Computed values

Within r2SCAN+rVV10 on r2SCAN geometries, (111) cleavage through a layer of substitutional Cu on Pt sites in Pt in Fm-3m, cubic (1 Cu per 4 primitive in-plane unit cells (planar density 3.72 × 10¹⁴ cm⁻²), electrically neutral cell, fracture plane between layers initially 2.27 Å apart) (remark: not checked against measurements) is found to have a change in the work of rigid separation from the pure host value, per copper atom of 0.40 eV, an ideal cleavage strength (rigid separation, estimated at the opening where the r2SCAN stress peaks) of 31.4 GPa and a relative change in peak traction compared with the pure crystal, estimated at the r2SCAN peak opening of 5.1 %.
(110) cleavage through a layer of substitutional Cu on Fe sites in Fe in Im-3m, cubic (1 Cu per 4 primitive in-plane unit cells (planar density 4.55 × 10¹⁴ cm⁻²), electrically neutral cell, fracture plane between layers initially 1.97 Å apart) was studied in PBEsol (remark: not checked against measurements), where its change in the work of rigid separation from the pure host value, per copper atom equals -0.68 eV, its maximum traction under rigid separation equals 36.6 GPa and its relative shift of the maximum traction from the pure-crystal value equals -9.5 %.
Within r2SCAN on rescaled PBEsol geometries, (0001) cleavage through a layer of substitutional Cu on Co sites in Co in P6_3/mmc, hexagonal (1 Cu per 4 primitive in-plane unit cells (planar density 4.78 × 10¹⁴ cm⁻²), electrically neutral cell, fracture plane between layers initially 1.98 Å apart) (remark: not checked against measurements) is found to have a change in the work of rigid separation from the pure host value, per copper atom of -0.27 eV, a peak tensile stress in unrelaxed cleavage, approximated by the stress at PBEsol's peak-stress opening of 32.9 GPa and a relative change in peak traction with respect to the pure crystal, estimated at the PBEsol peak opening of -5.2 %.
Within PBEsol on rescaled r2SCAN geometries, (0001) cleavage through a layer of substitutional Cu on Ru sites in Ru in P6_3/mmc, hexagonal (1 Cu per 4 primitive in-plane unit cells (planar density 3.95 × 10¹⁴ cm⁻²), electrically neutral cell, fracture plane between layers initially 2.13 Å apart) (remark: not checked against measurements) is found to have a change in the work of rigid separation from the pure host value, per copper atom of -1.12 eV, an ideal cleavage strength (rigid separation, estimated at the opening where the r2SCAN stress peaks) of 37.7 GPa and a relative change in peak traction compared with the pure crystal, estimated at the r2SCAN peak opening of -10.4 %.